free-standing α-Al₂O₃(101̄0) thin film (corundum, R3̄c, 12 cation layers), Miller indices refer to a 4.8 × 4.8 × 13.0 Å cell, 2 O per 62 Å² cell on each surface replaced by 2 Cl each by r²SCAN+rVV10 (remark: not checked against measurements) → mean bond length in cation layer 1 (counted from the surface, mean of both faces) 1.904 Å, mean bond length in cation layer 2 (counted from the surface, mean of both faces) 1.884 Å, mean bond length in cation layer 3 (counted from the surface, mean of both faces) 1.893 Å, mean bond length in cation layer 4 (counted from the surface, mean of both faces) 1.898 Å, mean bond length in cation layer 5 (counted from the surface, mean of both faces) 1.900 Å, mean bond length in cation layer 6 (counted from the surface, mean of both faces) 1.898 Å
GaAlAs₂ (space group P-4m2) in which Zn replaces 6.25% of the Ga atoms (6.8×10²⁰ cm⁻³), ordered alloy, periodically repeated neutral dopants, lattice constants fixed at the undoped r2SCAN values, no SOC by TASK on r²SCAN geometries (remark: not checked against measurements) → dopant scattering potential for holes (rms matrix element times cell volume, between states 0.55 Å⁻¹ apart and 0.21 eV from the band edge) 9 eV Å³
Mo3Al [Pm-3n], C trapped at a vacancy of Al, C next to 6 Mo by r²SCAN+rVV10 on rescaled r²SCAN geometries (remark: not checked against measurements) → binding energy of interstitial C to the vacancy (positive if they attract, without zero-point energy) 2.05 eV, binding energy of interstitial C to the vacancy (positive if they attract, with zero-point energy from r2SCAN) 2.10 eV
AlAs [F4̄3m, No. 216], H_i at the Al-terminated core of the 90° Shockley partial, Burgers vector 1/6⟨112⟩, line along ⟨110⟩, glide plane (111), core structure: glide set, with the double-period reconstruction, one defect per 16.1 Å of line by DFT (r2SCAN) (remark: this method missed its lab check in Si; includes the potential of a charged line, which depends on the cell) → binding energy to the dislocation (positive if they attract, Fermi level at mid-gap, charge +1 at the core and -1 in the bulk) 2.12 eV, binding energy to the dislocation (positive if they attract, charge +1) 2.31 eV
O/Mo(110) (2×1), 0.5 ML in threefold hollow sites, band of the antisymmetric Mo-O stretch of O bonded to three Mo and Si (the higher in wavenumber of 2 such; one mode per cell) at the reacting site after the step SiMe3(NMe2) → SiMe3* + NMe2*, cell area 1.1 nm² by rev-vdW-DF2 (remark: not checked against measurements; the product may have lower forms) → infrared intensity (per cell, field normal to the surface) 0.0 km/mol
bare GaN(10-10), reaction WF6 → WF5* + F* (dissociative adsorption), 0.99 nm² cell by RPBE//r²SCAN+rVV10 (remark: r2SCAN+rVV10 missed its lab check on barriers; a higher saddle may lie on the way; the saddle covers only a later part of the step; the saddle covers only part of the step) → reverse barrier 0.17 eV
the reaction Ti(CH3)Cl3* → Ti(CH2)Cl3* + H* on Si-terminated C54-TiSi2(111) precovered with 10.3 Cl per nm², 1.36 nm² cell by rev-vdW-DF2 (remark: this method missed its lab check on clean surfaces' barriers; the surface itself rearranges; the layer rearranges into a lower form than its reference; it may split as it lands; the layer has a lower arrangement that the search missed; counts from the reactant's rearranged layer; the top may be too high, as its layer is in a higher form than the reactant's; may include a further rebuilding of the surface) → activation barrier from the adsorbed reactant 1.86 eV
C vacancy near the interface of SiO₂ on the polar faces of 4H-SiC (model 3), 4H-SiC(0001̄) C face against SiO₂, interface 2, 0.7 Å into the 4H-SiC, 4 Si nearest neighbours by hybrid DFT (HSE06) (remark: one site in one model; a metastable level; this method missed its lab check) → transition level above valence band of 4H-SiC (-1/-2) 3.03 eV, transition level below conduction band of 4H-SiC (-1/-2) 0.11 eV, transition level above valence band of amorphous SiO2 (-1/-2) 5.67 eV, transition level below conduction band of amorphous SiO2 (-1/-2) 1.80 eV
InP(110) at zero adsorbate coverage, etch step CF3I(g) → CF3 (on 1 In) + I (on 1 P) (CF3I breaking its C-I bond), 1.47 nm² surface cell by transition-state theory on r²SCAN+rVV10 (remark: not checked against measurements) → log10 of the rate of crossing the barrier in s⁻¹ (from the gas at 1 Torr, per free site, 25 °C) -3.8, log10 of the rate of crossing the barrier in s⁻¹ (from the gas at 1 Torr, per free site, 250 °C) -1.5, log10 of the rate of crossing the barrier in s⁻¹ (from the gas at 1 Torr, per free site, 600 °C) -0.1, log10 of the rate constant of crossing the barrier in s⁻¹ (from the adsorbed state, 25 °C) -2.9, log10 of the rate constant of crossing the barrier in s⁻¹ (from the adsorbed state, 250 °C) 3.7, log10 of the rate constant of crossing the barrier in s⁻¹ (from the adsorbed state, 600 °C) 7.3
As₂Se₃ glass, reaction Se-Se + H2 → Se-H + H-Se of one molecule with one Se-Se bond, representative 2.37 Å Se–Se bond, attacked Se with 1 Se + 1 As neighbours, leaving Se with 1 Se + 1 As at 101° to the bond by r²SCAN on r²SCAN+rVV10 geometries (remark: the same calculation in r2SCAN+rVV10 missed its lab check on reaction energies; a learned potential made the glass) → reaction energy (from the free gas and the empty glass, negative if favourable) 0.20 eV
N diffusion along the coherent interface of Rh(111) with Ru(0001), 1:1 surface cells in registry, relative rotation 0°, ruthenium strained by -0.6% and -0.6% by DFT (r2SCAN) (remark: this method missed its lab check; an idealized interface) → activation energy including any defect formation (along [-101]) 1.23 eV, activation energy including any defect formation (along [1-21]) 1.23 eV, activation energy in the easiest direction minus the bulk's -0.01 eV, activation energy in the easiest direction minus the bulk's, plus the segregation energy -0.14 eV
unmodified gold (111), ordered monolayer of the carboxylic acid C7H5F9O2 (R-COOH → RCOO* + ½ H2, R = 1H,1H,2H,2H-perfluorohexyl) by r²SCAN+rVV10 on rev-vdW-DF2 geometries (remark: not checked against measurements; without the herringbone reconstruction; a small difference, which magnifies errors) → reaction energy per added molecule (on going from 2.29 to 2.75 per nm², negative if favourable) -0.2 eV, reaction energy per added molecule (on going from 2.75 to 3.43 per nm², negative if favourable) -0.4 eV
H_Si defect 0.7 Å beneath the Si/Ti-terminated (210) surface of TiSi, axes b < c < a, H sits at the side of the vacancy, whose formation is included by rev-vdW-DF2 (remark: this method missed its lab check on pure metals) → substitution energy (H taken from gaseous ½ H2, Si returned to solid Si) 2.08 eV, segregation energy (from the like site 5.0 Å deep, negative if this site is favored) 0.24 eV
MoSi2 [I4/mmm], free-standing 1.19 nm thick (101) film, 12 atomic layers, both faces Si-terminated and cut 0.99 Å above the next Mo layer, with 7.4 N atoms/nm² adsorbed in an ordered layer on the top face, 300 K, current along [1-1-1] by RPBE on rescaled r²SCAN geometries (remark: not checked against measurements; partly reconstructed from the ideal cut) → ballistic conductance per width (Fermi level shifted by -0.2 eV) 5.30 G₀/nm, ballistic conductance per width (Fermi level shifted by -0.1 eV) 4.89 G₀/nm, ballistic conductance per width (Fermi level shifted by +0.1 eV) 4.24 G₀/nm, ballistic conductance per width (Fermi level shifted by +0.2 eV) 3.34 G₀/nm
non-crystalline In–Ga–Zn oxide with [In]:[Ga]:[Zn] = 3:2:1, O atom (bonded to 2 In and 2 Ga at 1.94 to 2.46 Å), pristine structure from quench run 3 by HSE06 on r²SCAN geometries (remark: such values missed their lab check; a learned potential made the glass) → quadrupole coupling C_Q of ¹⁷O 5.00 MHz
In₂O₃ in the Ia-3 structure with 3.12% substitution of In by Mo (9.5×10²⁰ cm⁻³), r2SCAN cell dimensions of the dopant-free crystal, periodic neutral dopants on 6-coordinate sites with O ligands, local point group -3, spin-orbit effects excluded by HSE06 on r²SCAN geometries (remark: not checked against measurements; another form is close in energy, and other methods may prefer it; one dopant per cell can't show mixed charge states) → number of free carriers per dopant in the host's bands 0.00